DFT results

We ran PBEsol on Ta$_{2}$AuAl$_{3}$ (P6$_{3}$/mmc) and found that its net moment is 0.00 μB per atom.